Calculations on Cl(O)-Nb(Zr) in monoclinic ZrO₂ (charge 0, spin 1, on the O site with 3 Zr at a mean 2.09 Å, about C1 symmetry, nucleus: Zr with 6 O at 2.04 to 2.26 Å and 1 Cl at 2.62 Å, 3.6 Å from the atom with the most spin) with PBEsol on HSE06 geometries (remark: hardly checked against measurements for such a metal; the isotropic part is numerically unsure by about 3 MHz; the isotropic part lacks core polarization) yield an isotropic ⁹¹Zr hyperfine coupling a of -5.26 MHz.